First-principles data

Q: What does r²SCAN give for the 24 In atoms in amorphous InGaZnO4 of low density (4.75 g/cm³) (defect-free, quenched sample 3) (remark: not checked against measurements; a learned potential made the glass)?
A: The site-averaged In 1s binding energy shift ΔE_B neglecting final-state effects for the 3 atoms with a first coordination shell of 4 O, relative to the overall In average is 0.07 eV, the site-averaged In 1s binding energy shift ΔE_B neglecting final-state effects for the 17 atoms with a first coordination shell of 5 O, relative to the overall In average is -0.03 eV and the site-averaged In 1s binding energy shift ΔE_B neglecting final-state effects for the 4 atoms with a first coordination shell of 6 O, relative to the overall In average is 0.06 eV.